Computed values

[SCAN] Ti2ScLuO7 (space group C2/c) (remark: doubtful: it includes the strain energy of another functional's geometry): energy relative to the C2 ordering = 4.213 meV per atom
[PBEsol] MoAlNb (space group P3m1): V/N = 16.0 Å³/atom
[SevenNet-l3i5 (machine-learned potential)] NiBiO3 (space group R3c) (remark: doubtful: it relaxed to a cell whose proportions differ from the given one's by over 8%): V/N = 12.8 Å³/atom
[r2SCAN+rVV10] Mo3WSeTe7 (space group P3m1), ε_biax = +1.5% in the (0001) plane: me* = 0.46 mₑ